Crystal	Space group	Functional	Calculated band gap [eV]
Li3NbO4	C2	DD-r²SCANH with spin-orbit coupling	5.60
Cu3MgS8	C2/m	r²SCAN	0.00
ordered AlSb0.5P0.5	I-42d	r²SCAN+rVV10	1.46
NaMoO3	Pnma	r²SCAN	0.00